crystal, space group, case, theory, result
stannite copper cadmium tin sulfide, "I-42m, tetragonal", -0.5% uniaxial strain along [110], PET-OMat-S (machine-learned potential), strain energy Es 0.121 meV/atom; axial stress under uniaxial loading (tensile positive) -0.358 GPa
rhombohedral In5Ga2PSb6, "R3m, rhombohedral", "+2% biaxial strain in the (0001) plane, other dimensions held", r²SCAN, strain energy Es 8.646 meV/atom; half-trace of the in-plane stress tensor (compression negative) 2.097 GPa
monoclinic ordered In0.4Ga0.6P0.8As0.2, "Cm, monoclinic", -2% uniaxial strain along [100], GFN1-xTB (tight binding), strain energy Es 3.114 meV/atom; axial stress under uniaxial loading (tensile positive) -2.089 GPa
rhombohedral In4GaP4Bi, "R3m, rhombohedral", -2% biaxial strain in the (0001) plane, PET-MAD-S 1.6 (machine-learned potential), strain energy Es 7.610 meV/atom; half-trace of the in-plane stress tensor (compression negative) -2.283 GPa